First-principles data

| formula | space group | method | energy of mixing from NbIrPb and NbCoPb in the F-43m structure [meV/atom] |
|---|---|---|---|
| Nb₂CoIrPb₂ | P4̄m2, no. 115 | RPA@r2SCAN | 14.55 |